* C8H11ClCoN3O5P (space group C2/m): r2SCAN+rVV10 NN Co–Cl separation 2.42 Å
* CoLiS$_4$ (space group P2$_1$/c): r2SCAN energy above hull (E$_{hull}$) 0.0 meV/atom, cohesive energy (E$_{coh}$) 3.65 eV/atom, density 3.40 g/cm³